Simulation summary

[RPBE ΔSCF on r2SCAN+rVV10 geometries] bare cubic TaN(100), distorted, surface Ta atom (bonded to H and 5 N; 0.5 Å below the adsorbate-free surface's top heavy atom) beside reacted H2S (split into SH (on Ta) and H (on Ta)), coverage 0.65 per nm² (remark: its lab check passed, but had no case like this; the thin slab distorts; the surface is metastable, as it has a lower form; the slab is probably too thin, so it may be 0.4 eV off; its calibration, in a metal, may not carry over; other products may be lower): Ta 4f7/2 core-level binding energy (CLBE, Fermi-level reference, aligned to one measured peak) = 23.68 eV
[B3LYP-D4/C-PCM] third intermediate in the aqueous cleavage of the Si-N bond of Si(NH2)3-NH2 (a cluster model of silicon nitride) by HF with H3PO4, 3 further explicit waters, etchant at 1 mol/L, its parts already together, associative path; at this point: adduct: Si–N distance to the leaving group = 1.996 Å
[GGA-PBEsol] Pb3SiZr5 (space group P63/mcm, hexagonal), r2SCAN-optimized geometry: ρ₀λ product along a (constant mean free path approximation) = 33.0 ×10⁻¹⁶ Ω m², ρ₀λ product along c (constant mean free path approximation) = 14.7 ×10⁻¹⁶ Ω m², product of bulk resistivity and electron mean free path ρ_0λ (constant λ, conductivity averaged over directions) = 23.3 ×10⁻¹⁶ Ω m²
[rev-vdW-DF2//r2SCAN+rVV10] Si(100)-(2×1):H with one H on each dimer atom, etch step (*Si)2(*SiH)Si(OH) + H2O(g) + H2O(g) → (*Si)2Si(OH)2 + *SiH2 + H2O(g) (H2O breaking the Si-Si dimer bond, with a second H2O as the proton's relay), periodic surface cell, 1.18 nm² in area (remark: r2SCAN+rVV10 missed its lab check on barriers): E_a from the adsorbed state = 1.26 eV, apparent activation barrier relative to the separated reactants = 0.43 eV, activation energy of the reverse reaction, measured from the adsorbed products = 1.63 eV
[scalar-relativistic Hartree-Fock] niobium–bismuth neutral-atom pair in isolation, lowest-lying state found, measured from the free-atom dissociation limit (remark: not checked against measurements; lacks spin-orbit coupling, which matters here): interatomic potential energy U(r) at r = 1.8 Å = 14.73 eV, interatomic potential energy U(r) at r = 2 Å = 6.766 eV, interatomic potential energy U(r) at r = 2.2 Å = 2.848 eV, interatomic potential energy U(r) at r = 2.4 Å = 0.861 eV
[r2SCAN meta-GGA] monoclinic zirconia, scandium atom occupying a zirconium lattice site (remark: this charge state isn't settled): d_min(Sc–O), q = +2 = 2.07 Å, off-center distance of the Sc dopant, charge state +2 = 0.33 Å
[r2SCAN meta-GGA] InGaZnO4 (amorphous, quench rate = 270 K/ps), O atom (bonded to 2 In, 1 Ga and 1 Zn; 2.61 Å from the defect) at an O vacancy holding two H (charge 0; as two H on metals; the missing O was bonded to 2 Ga and 1 Zn; nearest metals Zn at 1.8 Å, Ga at 2.0 Å, Ga at 2.2 Å, In at 3.6 Å and Zn at 3.7 Å) (remark: such values missed their lab check; a learned potential made the glass; includes a lasting rearrangement of the glass): electric quadrupole coupling constant C_Q of the O-17 nucleus = 2.54 MHz, EFG asymmetry parameter η = 0.22
[r2SCAN meta-GGA] the CsCl-type RuAl(110) / 4 atomic planes of bcc Mo(110) / CsCl-type RuAl(110) junction, listed from the bottom up, matched at 2:4:2 surface cells, strained by up to 3.5%, close-packed rows parallel (remark: an idealized interface): interlayer spacing (between the lower RuAl and the Mo) = 2.22 Å, shortest Al-Mo nearest-neighbor distance between the bottom RuAl and the Mo film = 2.78 Å, shortest Ru-Mo nearest-neighbor distance between the bottom RuAl and the Mo film = 2.60 Å